Calculated properties

According to HSE06 hybrid DFT, the (101) surface of Ag2TeI4 (I4/m) (11.0 Å film) has a calculated smallest valence-to-conduction band gap at the same k-point of 2.536 eV.

At the HSE06 hybrid DFT level, the (100) surface of AlGa4N3P2 (C2) (7.7 Å thick) (remark: doubtful: the cells may differ in a second way, such as a distortion that only some of them made, so their differences needn't come from the stated change) shows a calculated band-gap energy of 1.47 eV.

At the MACE-MPA-0 (machine-learned potential) level, AgAl5Co2NiRh (Amm2) shows a V/N of 13.0 Å3/atom.

According to SevenNet-l3i5 (machine-learned potential), the (110) surface of C3HfTaV (I4mm) (8.8 Å thick) has a surface energy γ of 1.64 J m⁻².